WF2(a) → WF(a) + F(a) on the Si-terminated (112) face of the tetragonal polymorph of WSi2 | rev-vdW-DF2 | breaking W-F bond distance at the TS: 2.00 Å | ν‡ (magnitude of the imaginary frequency, fixed slab): 92 cm^-1 | Q_ads^TS (Bader, net): -0.22 e | ZPE difference between transition state and initial state: -0.01 eV
conversion of surface-bound WOF4 and BH2 into surface-bound WOF3 and BH2F on W(110) | rev-vdW-DF2 | breaking W-F bond distance at the TS: 2.35 Å | F-B bond length in the transition state (forming bond): 1.96 Å | ν‡ (magnitude of the imaginary frequency, fixed slab): 297 cm^-1 | Q_ads^TS (Bader, net): -1.89 e | ZPE difference between transition state and initial state: 0.02 eV